| crystal | case | theory | remark | Rh-C separation at the saddle point for the dissociating bond [angstrom] | absolute value of the transition-state imaginary frequency, frozen slab [1/cm] | net charge on the adsorbate at the saddle point (Bader partitioning) [e] | ZPE correction to the forward barrier [eV] |
|---|---|---|---|---|---|---|---|
| reaction Rh(cod)(Cp)* → Rh(Cp)* + cod* on Rh(211) | cod: 1,5-cyclooctadiene | rev-vdW-DF2 | DFT didn't follow the whole path | 2.20 | 46 | -0.19 | -0.04 |